Computed values

SrCoSi (space group P4/nmm), (100) surface, 9.7 Å film by GGA-PBEsol => D(E) averaged from about 0.2 eV below to about 0.2 eV above E$_F$ 0.815 states/eV per atom
YNiIn (space group P$\bar{6}$2m), (10$\bar{1}$0) slab, 6.4 Å slab by GGA-PBEsol (remark: doubtful) => D(E) averaged from about 0.2 eV below to about 0.2 eV above E$_F$ 1.095 states/eV per atom
Mg$_4$Sc$_5$Al (space group P4/mmm), (110) slab, 7.4 Å slab by HSE06 => D(E) averaged from about 0.2 eV below to about 0.2 eV above E$_F$ 0.889 states/eV per atom
Sc$_4$WRu$_5$ (space group P4/mmm) by GGA-PBEsol => D(E) averaged from about 0.2 eV below to about 0.2 eV above E$_F$ 0.602 states/eV per atom, G$_{VRH}$ 77.58 GPa, E$_{VRH}$ 203.0 GPa, elastic stiffness coefficient c$_{11}$ 306.1 GPa, elastic stiffness coefficient c$_{12}$ 121.9 GPa, elastic stiffness coefficient c$_{13}$ 109.8 GPa
NbWS$_3$Se (space group Pm), free-standing 2D crystal, 1L by r2SCAN+D3(BJ) => D(E) averaged from about 0.2 eV below to about 0.2 eV above E$_F$ 0.405 states/eV per atom
Ta$_2$Nb$_2$CN (space group P3m1), (11$\bar{2}$0) slab, 9.3 Å slab by r²SCAN => D(E) averaged from about 0.2 eV below to about 0.2 eV above E$_F$ 0.606 states/eV per atom
MoRh$_4$ (space group I4/m) by r²SCAN => D(E) averaged from about 0.2 eV below to about 0.2 eV above E$_F$ 1.132 states/eV per atom
half-Heusler YbPtSb, (110) slab, 4.6 Å slab by HSE06 => D(E) averaged from about 0.2 eV below to about 0.2 eV above E$_F$ 0.544 states/eV per atom